DFT results

[GAM] Zr8C5N3 in R-3m, Cl substituting for N, 1 in 6: near-Fermi-level density of states (DOS, window half-width ≈ 0.4 eV) = 0.278 states/eV per atom